GaCuTi₂ in #123 by r2SCAN → ε1 at 633 nm 2.0, ε″(633 nm) 16
PtSr₂ in #12 by r2SCAN+rVV10 → ε1 at 633 nm -2.9, ε″(633 nm) 8.1
VYB₄ in #191 by r2SCAN → ε1 at 633 nm 0.32, ε″(633 nm) 24
SrNiCuGa in R3m by r2SCAN → ε1 at 633 nm -3.7, ε″(633 nm) 9.1
GaY₆Se₃S₂ in #12 by r2SCAN → ε1 at 633 nm -0.02, ε″(633 nm) 7.1
Y2Ti2Ge2N in I4/mmm by r2SCAN → ε1 at 633 nm 5.9, ε″(633 nm) 17
Zn₁₂Ni₅Y₂ in #166 by r2SCAN → ε1 at 633 nm -8.4, ε″(633 nm) 15
CuRuLa₄ in #15 by r2SCAN → ε1 at 633 nm 1.4, ε″(633 nm) 17
Al₂Pt₃NiY₂ in #156 by r2SCAN → ε1 at 633 nm -5.2, ε″(633 nm) 12
Ga₃Ag₃La in #11 by r2SCAN → ε1 at 633 nm -4.5, ε″(633 nm) 21
Y3Pd2Zn7 in R-3m by r2SCAN → ε1 at 633 nm -9.9, ε″(633 nm) 8.4
ZnCoTa in #63 by r2SCAN → ε1 at 633 nm 7.7, ε″(633 nm) 29
Al₅GaY₆ in #65 by r2SCAN → ε1 at 633 nm -2.0, ε″(633 nm) 32
Zr10RhSb5 in I422 by r2SCAN → ε1 at 633 nm -2.5, ε″(633 nm) 14
AgCu₂Pd₆ in #69 by r2SCAN → ε1 at 633 nm -12, ε″(633 nm) 17
GaCuBaGe₂ in #119 by r2SCAN → ε1 at 633 nm 8.2, ε″(633 nm) 23